DFT results

rev-vdW-DF2 run on reaction Rh(cod)(Cp)* → Rh(cod)* + (Cp)* on Rh(211), cod: 1,5-cyclooctadiene finished: d(Rh–C) at the transition state for the bond being cleaved = 2.46 Å, magnitude of the imaginary frequency at the transition state in the rigid-slab approximation = 101 cm^-1, net Bader charge of the adsorbate at the transition state = -0.21 e, ZPE correction to the forward barrier = -0.05 eV